We ran PBEsol on ZrVN$_2$ in P4/mmm (remark: doubtful: two programs disagree under PBEsol) and found that its R(589 nm) is 47.76 % and its 589 nm extinction coefficient is 2.035.
When a neutral Hf vacancy (VHf) (12-fold site) in Hf$_3$Ni$_4$Si$_4$ in Immm (33-atom cell) is calculated with LDA, the N(E) within ~0.4 eV of E$_F$ is 0.507 states/eV per atom.
We ran MS-B86bl on Pd3AuBi6Sb2 in R-3 and found that its N(E) within ~0.4 eV of E$_F$ is 0.425 states/eV per atom.
When the ThNiAl(10$\bar{1}$0) surface in P$\bar{6}$2m (6.0 Å film) is calculated with HISS+SOC (remark: doubtful: it includes the strain energy of another functional's geometry), the E$_{surf}$ is 1.66 J/m^2.
We ran PBEsol+D3(BJ) on Ba$_4$SiGeTe$_8$ in Pm (remark: doubtful: it includes the strain energy of another functional's geometry) and found that its excess enthalpy over a mechanical mixture of P21/m Ba$_2$SiTe$_4$ and P21/m Ba$_2$GeTe$_4$ is 0.817 meV atom⁻¹.
We ran HSE06 on the CsBC$_2$F$_8$(010) surface in P2$_1$/m (3.8 Å film) and found that its calculated smallest valence-to-conduction band gap at the same k-point is 7.232 eV.
We ran PBEsol on Mg-site Ca (CaMg) in MgLa$_2$Pd$_3$As$_4$ in P$\bar{4}$m2 (1 in 4) and found that its N(E) within ~0.4 eV of E$_F$ is 0.345 states/eV per atom.
We ran r²SCAN+SOC on NbWMo2 in F-43m and found that its volume is 16.2 A^3/atom.
We ran MACE-MPA-0 (machine-learned potential) on TiV$_2$C$_2$ in R$\bar{3}$m and found that its modulus of rigidity (Hill average) is 128.3 GPa, its modulus of elasticity (Hill average) is 331.1 GPa, its elastic tensor component C$_{11}$ is 455.1 GPa, its elastic tensor component C$_{12}$ is 133.0 GPa, its elastic tensor component C$_{13}$ is 172.1 GPa and its elastic tensor component C$_{33}$ is 512.1 GPa.
When Al$_3$In$_5$P$_8$ in C2/m is calculated with r²SCAN, the enthalpy of formation is -0.12 eV atom⁻¹.
When the (010) surface of Ag2HgGeSSe3 in Cm (4.1 Å film) is calculated with HISS, the ionization energy is 6.75 eV.
We ran PBEsol on a slab model of the (10$\bar{1}$0) surface of Y$_3$Ni$_2$CuAl$_3$ (about 12 Å thick (on the ordered crystal's own axes), with Sc for the outermost Y) and found that its average nearest-neighbor distance ⟨d$_{NN}$⟩ is 2.606 Å, its vertical height h between the lowest and highest atoms is 10.26 Å and its first-neighbor distance from a substitutional site to the film's host atoms is 2.624 Å.